Computed values

a free-standing (100) film of 8 cation layers cut from tetragonal (P42/nmc) HfO2, indexed on a 3.6 × 3.6 × 5.2 Å cell, 2×1 cell, bare | PBEsol on r2SCAN+rVV10 geometries (remark: not checked against measurements) | parent-crystal ΔE vs. bulk monoclinic (P21/c) 134.8 meV per cation
unsupported (111) nanosheet comprising 5 cationic layers of orthorhombic Pca21-ZrO₂, polar axis c, with 3 H2O taken up on each face per 46 Å² cell | PBEsol on r2SCAN+rVV10 geometries (remark: not checked against measurements) | parent-crystal ΔE vs. bulk monoclinic (P21/c) 52.3 meV per cation
unsupported (001) nanosheet comprising 6 cationic layers of orthorhombic Pca21-Hf₀.₅Zr₀.₅O₂, polar axis c, Hf and Zr in alternate planes, with 2 H2O taken up on each face per 26 Å² cell, faces named by its polarization as cut | one-shot HSE06 on r2SCAN+rVV10 orbitals and geometries (remark: not checked against measurements) | parent-crystal ΔE vs. bulk monoclinic (P21/c) 66.7 meV per cation